Simulation summary

With HSE, we obtain for the V<sub>S</sub>[0] defect (next to 1 Hg, 1 Mg and 2 Zn) in ordered Mg<sub>0.4</sub>Hg<sub>0.4</sub>Zn<sub>0.2</sub>S (No. 8) (30-atom simulation cell) a mean radial displacement of the defect's first coordination shell (positive outward) of -0.072 angstrom and a largest atomic shift in the host crystal of 1.403 angstrom. Calculations on a neutral As vacancy (site 2 of 2) in Sc8GeAs5 (I-4) (28-atom cell) with r²SCAN yield a mean radial displacement of the defect's first coordination shell (positive outward) of 0.031 angstrom and a largest atomic shift in the host crystal of 0.121 angstrom. Calculations on the V<sub>P</sub>[0] defect (site 3 of 4) in In<sub>5</sub>NP<sub>4</sub> (No. 8) (30-atom simulation cell) with r²SCAN yield a mean radial displacement of the defect's first coordination shell (positive outward) of -0.247 angstrom and a largest atomic shift in the host crystal of 0.411 angstrom. With r²SCAN, we obtain for the V<sub>P</sub>[0] defect (site 2 of 4) in Ga<sub>7</sub>P<sub>4</sub>As<sub>2</sub>Sb (No. 8) (42-atom simulation cell) a mean radial displacement of the defect's first coordination shell (positive outward) of -0.558 angstrom and a largest atomic shift in the host crystal of 2.314 angstrom.